compound  symmetry  method  remark  result
C11H13NO4  P-1  r2SCAN+rVV10  -  energy offset between the first and second valence bands 0.16 eV
AuHfNTi2  P4/mmm, no. 123  DFT-r2SCAN  -  calculated energy band gap 0.00 eV
Sr$_{7}$HfN$_{6}$  Pbcn, No. 60  DFT-r2SCAN  -  m$_{e}$* (DOS) 0.40 mₑ; N$_{c}$ at 300 K 6.3e+18 per cm³; energy separation to the next conduction band 0.66 eV; effective mass (holes) 7.9 mₑ; hole DOS mass m$_{dh}$ 6.9 mₑ; N$_{v}$ at 300 K 4.5e+20 per cm³
K$_{2}$Nb$_{3}$Br$_{9}$  C2/m, No. 12  r2SCAN+rVV10  -  hole eff. mass (19° from bc-plane normal) 3.7 mₑ; hole effective mass along the b axis 5.2 mₑ; valence-band hole effective mass at an angle of 19° to c 13 mₑ
Rh$_{2}$IrSn$_{4}$  C2/m, No. 12  DFT-r2SCAN  -  interband part of Im ε(ω) at a photon energy of 3 eV 15; interband part of Im ε(ω) at a photon energy of 5 eV 9.4
C$_{2}$H$_{6}$Cl$_{3}$O$_{2}$Ta  P$\bar{1}$, No. 2  r2SCAN+rVV10  -  SOC-corrected cohesive energy 4.32 eV per atom
Ca2CoH5  I4mm  DFT-r2SCAN  -  effective mass of electrons in the (001) plane 1.2 mₑ; c-axis electron effective mass 0.66 mₑ
Sc$_{2}$FeAgC  P4/mmm, No. 123  DFT-r2SCAN  -  bare intraband plasma frequency ħω_p 3.08 eV; minimum unscreened plasma energy over polarizations 2.94 eV; energy of the lowest-lying plasmon 8.32 eV; solar absorptance at zero transmittance 50 %; luminous transmittance of a 10 nm thick film 31 %; hyperbolic bandwidth 0.00 eV
Cu$_{2}$MnIn  Fm$\bar{3}$m, No. 225  DFT-r2SCAN  -  bare intraband plasma frequency ħω_p 7.17 eV; energy of the lowest-lying plasmon 2.27 eV; width of the transparent window on the high-energy side of the plasmon 0.00 eV; −Re(ε)/Im(ε) at a wavelength of 633 nm 1.2; solar absorptance at zero transmittance 35 %; luminous transmittance of a 10 nm thick film 55 %
MgHfCoNi  F$\bar{4}$3m, No. 216  DFT-r2SCAN  -  E$_{form}$ -0.25 eV per atom
TlRe$_{6}$Se$_{8}$Cl$_{3}$  P$\bar{1}$, No. 2  r2SCAN shifted to the HSE06 gap  -  calculated energy difference ΔE (absorption onset minus band gap) 0.04 eV; optical absorption edge at 10 μm⁻¹ (direct transitions only) 2.46 eV; direct absorption coefficient at 589 nm 0.00 per μm; theoretical maximum power conversion efficiency of a 0.5 μm thick solar cell from direct absorption 17.6 %
Mn3Cm2Sb3O14  C2/m  r2SCAN+U  -  site-projected magnetic moment of curium 6.40 μB
Cs$_{2}$AgYBr$_{6}$  Fm$\bar{3}$m, No. 225  r2SCAN+rVV10  -  electron band mass 0.45 mₑ
BaMg$_{2}$Tl$_{2}$  I4/mmm, No. 139  DFT-r2SCAN  -  interband part of Im ε(ω) at a photon energy of 3 eV 9.1; interband part of Im ε(ω) at a photon energy of 5 eV 4.3
FeInUS3  Cmcm  DFT-r2SCAN  -  zz component of the Fe electric-field-gradient tensor in its principal axis system -5.05 ×10²¹ V/m²; EFG asymmetry (Fe) 0.83; zz component of the In electric-field-gradient tensor in its principal axis system 2.09 ×10²¹ V/m²; EFG asymmetry (In) 0.63; unsigned quadrupole coupling constant (QCC) of In 38.9 MHz; highest In NQR frequency 6.27 MHz
MnRh3S4  P-43m  DFT-r2SCAN  elastically unstable  second-order elastic constant C$_{11}$ 96.7 GPa; second-order elastic constant C$_{12}$ 34.8 GPa; second-order elastic constant C$_{44}$ -5.1 GPa
LaAuSnTe$_{3}$  P2$_{1}$/m, No. 11  r2SCAN+rVV10  -  bulk modulus B$_{0}$ 40 GPa
Li$_{7}$UO$_{6}$  R3, No. 146  r2SCAN+U shifted to the HSE06 gap  -  long-wavelength refractive index 1.79; electronic dielectric constant 3.20; 589 nm refractive index 1.82; optical birefringence (λ → ∞) 0.045; Δn at 589 nm 0.048; Abbe value 39
La2TiIr4Ge3  P-4m2  DFT-r2SCAN  -  average interband ε₂ between 800 and 2500 nm 27
orthorhombic perovskite CaCoO$_{3}$  -  DFT-HSE06  -  calculated minimum direct band gap 0.59 eV
Ba4SbAsCl2  P2/m  r2SCAN+rVV10  -  zz component of the Sb electric-field-gradient tensor in its principal axis system 5.91 ×10²¹ V/m²; EFG asymmetry (Sb) 0.19; unsigned quadrupole coupling constant (QCC) of Sb 77.5 MHz; highest Sb NQR frequency 23.1 MHz; zz component of the As electric-field-gradient tensor in its principal axis system 3.89 ×10²¹ V/m²; EFG asymmetry (As) 0.23
BaCdOTe  P6$_{3}$mc, No. 186  r2SCAN+rVV10  -  electron band mass 0.22 mₑ
V2W3Mo2  C2/m  DFT-r2SCAN  -  bare intraband plasma frequency ħω_p 6.50 eV; minimum unscreened plasma energy over polarizations 6.22 eV; energy of the lowest-lying plasmon 10.88 eV; −Re(ε)/Im(ε) at a wavelength of 633 nm 0.02; solar absorptance at zero transmittance 36 %; luminous transmittance of a 10 nm thick film 17 %
TiCo6Si6  P6/mmm  DFT-r2SCAN  -  site-resolved magnetic moment (Ti) 0.52 μB; site-resolved magnetic moment (Co) 0.03 μB